How well do first-principles methods describe Y5Ir4Ge10 (P4/mbm)?

### Band gap
| source | value | notes |
|---|---|---|
| r²SCAN | 0.00 eV | calculated |
| expt. | 0 eV | tP38 (Co4Sc5Si10 type), a metal, no gap |